First-principles data

compound; space group; case; functional; WF [eV]
Zr₂TaFe; -; slab cut parallel to the (110) plane, about 9 Å thick, with Ru for the outermost Fe; BLYP; 3.11
Ta₃WMo₂ (110); P4/mmm; 4.5 Å film; GAM; 4.48
ZrSeTe; -; neutral tellurium vacancy (V_Te) in a sheet, 36-atom cell; DFT (r2SCAN); 4.81
V₂WSi₂ (100); P4/mbm; 16.1 Å film; DFT (r2SCAN); 4.68
TaFeGe (112̄0); P6₃mc; 8.1 Å film; HSEsol; 4.59
Ni₃Ag₃Sn₂ (112̄0); R3̄m; 10.9 Å film; SCAN+rVV10; 4.69
V₂MoMn (110); F4̄3m; 6.2 Å film; hybrid DFT (HSE06); 4.76
Zr₄FeAg; -; slab cut parallel to the (110) plane, about 9 Å thick; DFT-PBEsol; 3.27
YbPb (110); P4/mmm; 10.0 Å film; HISS; 3.10
Fe₂Ni (001); Cmcm; 6.8 Å film; DFT-PBEsol; 4.50
Ta₅Au (100); Cmmm; 3.4 Å film; r2SCAN+SOC; 3.81
Ba₅Ga (110); P4/mmm; 11.7 Å film; DFT (r2SCAN); 2.31